{"formula": "intermetallic Sc2NiSn", "sg": "P2_1/m", "xc": "DFT (r2SCAN)", "width of hyperbolic range [eV]": 0.00, "mean interband ε2 from 800 to 2500 nm": 35}
{"formula": "Y8C3OS4", "sg": "R-3m", "xc": "DFT (r2SCAN)", "reflectance (450 nm) [%]": 27, "reflectance (550 nm) [%]": 27, "reflectance (633 nm) [%]": 25, "reflectance (650 nm) [%]": 24}